Computed values

| compound | symmetry | functional | result |
|---|---|---|---|
| BaLaZr3Os2SnS | P4/nmm | r2SCAN | largest atom-resolved magnetic moment 0.23 μ_B; magnetisation μ0M 0.00 T; spin polarization ratio at the Fermi energy (absolute value) 0.00 %; magnetic energy difference ΔE = E_other − EFM (lowest-energy other order) -11 meV per magnetic atom |
| Ge1 Sr5 Te3(130) | Cmcm, no. 63 | r2SCAN+rVV10 | ionization potential 3.0 eV |